Computed values

Compound  Case  Theory  Remark  Vertical emission energy for radiative electron capture at charge state +1 [eV]  E_opt (vertical), electron photoionization to the conduction band from charge 0 [eV]
monoclinic HfO2  W_Hf, total magnetic moment 1 μB for q = +1 and 2 μB for q = 0  DD-r²SCAN  such values missed their lab check  1.76  3.81